## Ti2Nb3Mo3 [Pmm2], (010)-plane biaxial strain: +2.4%
DFT (LDA) results
D(E) averaged from about 0.2 eV below to about 0.2 eV above E_F: 1.321 states/eV per atom

## Ca3In [Fm-3m]
DFT-PBEsol results
D(E) averaged from about 0.2 eV below to about 0.2 eV above E_F: 0.689 states/eV per atom
mean magnitude of the group velocity on the Fermi surface: 4.103 10⁵ m/s

## Ag2CoSn [Fm-3m]
DFT-PBEsol results
D(E) averaged from about 0.2 eV below to about 0.2 eV above E_F: 1.211 states/eV per atom
mean magnitude of the group velocity on the Fermi surface: 2.498 10⁵ m/s
DOS spin polarization near E_F: -72.19 %
maximum atom-resolved spin moment: 1.425 μB

## dinickel germanide [P63/mmc], at p = 4.5 GPa
BLYP results
D(E) averaged from about 0.2 eV below to about 0.2 eV above E_F: 0.583 states/eV per atom

## L12 Ag3In, (110) plane strained biaxially by +1.5%, remaining dimensions unchanged
RPBE results
D(E) averaged from about 0.2 eV below to about 0.2 eV above E_F: 0.293 states/eV per atom
mean magnitude of the group velocity on the Fermi surface: 12.33 10⁵ m/s

## TiTaSiGe [Pmmm], -2% biaxial strain in the (001) plane
rev-vdW-DF2 results
D(E) averaged from about 0.2 eV below to about 0.2 eV above E_F: 0.472 states/eV per atom
total energy per atom referenced to zero strain: 7.491 meV atom⁻¹
direction-averaged in-plane stress σ_ip (positive for tension): -3.821 GPa

## CoPt3Ni2 [C2/m], (001)-plane biaxial strain: -0.75%
DFT-PBEsol results
D(E) averaged from about 0.2 eV below to about 0.2 eV above E_F: 1.235 states/eV per atom
DOS spin polarization near E_F: -61.86 %
maximum atom-resolved spin moment: 1.912 μB
total energy per atom referenced to zero strain: 1.837 meV atom⁻¹
direction-averaged in-plane stress σ_ip (positive for tension): -3.055 GPa

## ZrNb2N3 [Immm], at the lattice parameters of TaNb2N3
DFT-PBE results
D(E) averaged from about 0.2 eV below to about 0.2 eV above E_F: 0.383 states/eV per atom

## Pt4AgLiIn2 [P4/mmm]
DFT (LDA) results
D(E) averaged from about 0.2 eV below to about 0.2 eV above E_F: 0.267 states/eV per atom

## GaB2N2Sb [P3m1]
DFT-PBE results
D(E) averaged from about 0.2 eV below to about 0.2 eV above E_F: 0.152 states/eV per atom

## fcc rhodium
rSCAN results
D(E) averaged from about 0.2 eV below to about 0.2 eV above E_F: 1.278 states/eV per atom
mean magnitude of the group velocity on the Fermi surface: 6.267 10⁵ m/s

## TiWAl [Fmm2], uniaxial strain ε = -0.8% along [010]
DFT-PBEsol results
D(E) averaged from about 0.2 eV below to about 0.2 eV above E_F: 0.823 states/eV per atom
total energy per atom referenced to zero strain: 0.930 meV atom⁻¹
uniaxial stress (+ tensile, − compressive): -2.007 GPa

## TaN [P-62m]
DFT (LDA) results
D(E) averaged from about 0.2 eV below to about 0.2 eV above E_F: 0.098 states/eV per atom

## PdTe2 [P-3m1], +1.6% biaxial strain in the (0001) plane, other dimensions held
DFT-PBE results
D(E) averaged from about 0.2 eV below to about 0.2 eV above E_F: 0.486 states/eV per atom
mean magnitude of the group velocity on the Fermi surface: 6.272 10⁵ m/s
total energy per atom referenced to zero strain: 5.786 meV atom⁻¹
direction-averaged in-plane stress σ_ip (positive for tension): 2.194 GPa

## LaInN2 [P4/mmm], at 12 GPa
WC results
D(E) averaged from about 0.2 eV below to about 0.2 eV above E_F: 0.284 states/eV per atom

## MnNbAs2 [P-3m1], (0001)-plane biaxial strain: +1%
DFT-r2SCAN results
D(E) averaged from about 0.2 eV below to about 0.2 eV above E_F: 0.699 states/eV per atom
mean magnitude of the group velocity on the Fermi surface: 3.403 10⁵ m/s
DOS spin polarization near E_F: -35.10 %
maximum atom-resolved spin moment: 3.229 μB

## SrSnNbTiO6 [F-43m]
WC results
D(E) averaged from about 0.2 eV below to about 0.2 eV above E_F: 0.260 states/eV per atom

## Fe2Co3MnNi2 [Pmmm]
rVV10 results
D(E) averaged from about 0.2 eV below to about 0.2 eV above E_F: 1.085 states/eV per atom
DOS spin polarization near E_F: -3.10 %
maximum atom-resolved spin moment: 2.768 μB

## Ti3InN4 [Pm-3m], at the lattice parameters of Zr3InN4
DFT (LDA) results
D(E) averaged from about 0.2 eV below to about 0.2 eV above E_F: 0.627 states/eV per atom
maximum atom-resolved spin moment: 0.000 μB

## ordered Ta0.4Nb0.6N [P-6m2], (0001)-plane biaxial strain: -1.5%
DFT-r2SCAN results
remark: doubtful
D(E) averaged from about 0.2 eV below to about 0.2 eV above E_F: 0.039 states/eV per atom

## ordered Na2InSb0.5As0.5 [P4/mmm]
revPBE results
remark: doubtful
D(E) averaged from about 0.2 eV below to about 0.2 eV above E_F: 0.508 states/eV per atom

## Ni3AgAl4 [Cmmm]
PW91 results
D(E) averaged from about 0.2 eV below to about 0.2 eV above E_F: 0.326 states/eV per atom

## Rb4CuPBr3 [P-6m2]
DFT-PBE results
D(E) averaged from about 0.2 eV below to about 0.2 eV above E_F: 0.234 states/eV per atom
maximum atom-resolved spin moment: 0.025 μB

## MgAg3 [I4/mmm]
DFT (LDA) results
D(E) averaged from about 0.2 eV below to about 0.2 eV above E_F: 0.275 states/eV per atom
mean magnitude of the group velocity on the Fermi surface: 12.80 10⁵ m/s

## ordered Zr0.5Ti0.5WSi2 [Pmm2], at p = 8 GPa
DFT (LDA) results
D(E) averaged from about 0.2 eV below to about 0.2 eV above E_F: 0.388 states/eV per atom

## Ag6InSn [P4/mmm], -2% uniaxial strain along [001]
DFT (LDA) results
D(E) averaged from about 0.2 eV below to about 0.2 eV above E_F: 0.296 states/eV per atom

## awaruite (Ni3Fe), (001)-plane biaxial strain: +3%
DFT-PBEsol results
D(E) averaged from about 0.2 eV below to about 0.2 eV above E_F: 0.782 states/eV per atom
DOS spin polarization near E_F: -60.20 %
maximum atom-resolved spin moment: 2.862 μB
total energy per atom referenced to zero strain: 14.60 meV atom⁻¹
direction-averaged in-plane stress σ_ip (positive for tension): 6.866 GPa
experimental value: unstrained Ni3Fe (Cu3Au type, Pm-3m): ordered moment = 2.97 μB (for Fe, ordered, neutron diffraction)

## rock-salt zirconium monoxide
DFT-r2SCAN results
D(E) averaged from about 0.2 eV below to about 0.2 eV above E_F: 0.470 states/eV per atom

## VTaCSi [R3m]
DFT (LDA) results
D(E) averaged from about 0.2 eV below to about 0.2 eV above E_F: 0.866 states/eV per atom
mean magnitude of the group velocity on the Fermi surface: 3.592 10⁵ m/s

## La2WS6 [R-3], at p = 3 GPa
rSCAN results
remark: doubtful
D(E) averaged from about 0.2 eV below to about 0.2 eV above E_F: 0.138 states/eV per atom

## α-tantalum hemicarbide
DFT-PBEsol results
D(E) averaged from about 0.2 eV below to about 0.2 eV above E_F: 0.239 states/eV per atom

## CuInClBr [Amm2]
optB88-vdW results
remark: doubtful
D(E) averaged from about 0.2 eV below to about 0.2 eV above E_F: 0.252 states/eV per atom